Simulation summary

compound	system	method	remark	surface energy (mean of both faces, relative to the crystal and free H2O at 0 K) [J/m2]	energy relative to the bulk monoclinic (P21/c) phase and free H2O at 0 K [meV per cation]	energy of the crystal that it was cut from relative to the bulk monoclinic (P21/c) phase [meV per cation]
Pca2_1 ZrO2 (001) slab in vacuum (3 cation layers)	polarization along c, 1 OH⁻ adsorbed on the positive surface and 1 H⁺ on the negative surface per 27 Å² cell	r²SCAN on r²SCAN+rVV10 geometries	not checked against measurements	1.2	727.4	50.0